Simulation summary

According to DFT (PBEsol), ferroelectric NbLiO3 has a ΔH_f of -2.65 eV atom⁻¹. In experiments on it, the formation enthalpy is -1365.2 kJ/mol (hexagonal, 298 K).